Simulation summary

tetragonal Cu1 In2 P1 S2 [I4̄m2] by r2SCAN meta-GGA → shear modulus of elasticity 29 GPa, Young's modulus E 76 GPa
monoclinic In2 Se7 [P2₁/c] by r2SCAN+D4 → shear modulus of elasticity 8 GPa, Young's modulus E 20 GPa
CdZnS2 [Pna21] by r2SCAN meta-GGA → shear modulus of elasticity 24 GPa, Young's modulus E 66 GPa
wurtzite AlSb [P6₃mc] by r2SCAN meta-GGA → shear modulus of elasticity 32 GPa, Young's modulus E 80 GPa [experiment: AlSb (F-43m): shear modulus 33 GPa (polycrystal, 298 K); AlSb (zincblende, F-43m): Young's modulus 79.4 GPa (isotropic polycrystal average)]
tetragonal Cl3 Cs4 I1 [P4/mmm] by r2SCAN+rVV10 → shear modulus of elasticity 11 GPa, Young's modulus E 28 GPa
Ca2As2O7 [Fd-3m] by r2SCAN meta-GGA → shear modulus of elasticity 124 GPa, Young's modulus E 301 GPa
hexagonal Si1 Ti2 [P6₃/mmc] by r2SCAN meta-GGA → shear modulus of elasticity 94 GPa, Young's modulus E 233 GPa
orthorhombic C1 Mn2 [Pnnm] by r2SCAN meta-GGA → shear modulus of elasticity 80 GPa, Young's modulus E 202 GPa
monoclinic La3 S6 Y1 [C2/m] by r2SCAN meta-GGA → shear modulus of elasticity 24 GPa, Young's modulus E 60 GPa
hexagonal N7 Si4 Ta1 [P6₃mc] by r2SCAN meta-GGA → shear modulus of elasticity 135 GPa, Young's modulus E 341 GPa
beta-MgMoO4 [C2/m] by r2SCAN+U → shear modulus of elasticity 34 GPa, Young's modulus E 91 GPa
orthorhombic Ag1 O3 Sb1 [Pmma] by r2SCAN meta-GGA → shear modulus of elasticity 43 GPa, Young's modulus E 118 GPa
triclinic Ag1 F7 Fe2 [P1̄] by r2SCAN meta-GGA → shear modulus of elasticity 27 GPa, Young's modulus E 71 GPa
trigonal Cs1 N12 O6 Ti15 [P3̄1m] by r2SCAN meta-GGA → shear modulus of elasticity 57 GPa, Young's modulus E 147 GPa
MnAu6Al2 [C2/m] by r2SCAN meta-GGA → shear modulus of elasticity 32 GPa, Young's modulus E 88 GPa
Na3Pd12Ag [Im-3m] by r2SCAN meta-GGA → shear modulus of elasticity 36 GPa, Young's modulus E 99 GPa
kumtyubeite (Ca₅Si₂O₈F₂) by r2SCAN meta-GGA → shear modulus of elasticity 45 GPa, Young's modulus E 116 GPa
Bi7Ni3GaSiO24 [P2/c] by r2SCAN+U → shear modulus of elasticity 72 GPa, Young's modulus E 187 GPa
orthorhombic Li1 Mn1 O4 P1 [I2₁2₁2₁] by r2SCAN+U → shear modulus of elasticity 26 GPa, Young's modulus E 70 GPa
orthorhombic B4 Nb3 Re2 Ti1 [Cmcm] by r2SCAN meta-GGA → shear modulus of elasticity 209 GPa, Young's modulus E 506 GPa
rhombohedral O2 Si1 [R3̄c] by r2SCAN meta-GGA → shear modulus of elasticity 87 GPa, Young's modulus E 214 GPa [experiment: O2 Si1 (amorphous, fused quartz): shear modulus 31 GPa (293 K), Young's modulus 72.4 GPa]
hexagonal N10 Zr9 [P6₃/mmc] by r2SCAN meta-GGA → shear modulus of elasticity 122 GPa, Young's modulus E 312 GPa
orthorhombic C3 Nb6 Sb2 Zn1 [Cmcm] by r2SCAN meta-GGA → shear modulus of elasticity 88 GPa, Young's modulus E 227 GPa
tetragonal Au2 Ir4 K1 Lu2 Sc3 [P4/mmm] by DFT (PBEsol) → shear modulus of elasticity 45 GPa, Young's modulus E 118 GPa
hexagonal Cs1 S12 Se6 Ta1 W8 [P6₃/mmc] by r2SCAN+rVV10 → shear modulus of elasticity 20 GPa, Young's modulus E 49 GPa
tetragonal Fe5 Ir2 Mn1 [P4/mmm] by r2SCAN meta-GGA → shear modulus of elasticity 66 GPa, Young's modulus E 178 GPa
monoclinic Hf1 O9 Pt1 Sn1 Sr3 [P2₁/c] by r2SCAN meta-GGA → shear modulus of elasticity 83 GPa, Young's modulus E 214 GPa
triclinic Al7 As1 Ca1 Cd1 Mn11 O48 Si11 [P1] by r2SCAN+U → shear modulus of elasticity 83 GPa, Young's modulus E 214 GPa
orthorhombic Al1 Si2 Te3 Zr3 [Pmmn] by r2SCAN+rVV10 → shear modulus of elasticity 47 GPa, Young's modulus E 117 GPa
Nb₆Ni₁₆Si₇ G phase by r2SCAN meta-GGA → shear modulus of elasticity 121 GPa, Young's modulus E 311 GPa
LaAlSi2S6 [R3] by r2SCAN meta-GGA → shear modulus of elasticity 12 GPa, Young's modulus E 32 GPa
BiAlTeO6 [P-31c] by r2SCAN meta-GGA → shear modulus of elasticity 78 GPa, Young's modulus E 200 GPa